First-principles data

r²SCAN+rVV10 gives Cr on the Cu site (site 2 of 3) in gamma-copper(II) molybdate (1 in 6) a M_tot per cell of 7 Bohr magnetons and a largest on-site spin moment of 2.447 Bohr magnetons.
hybrid DFT (HSE06) gives a neutral Zr vacancy (12-fold site) in Zr6PdTe2 in P31m (27-atom cell) a density of states within about 0.4 eV of the Fermi energy of 0.563 states/eV per atom.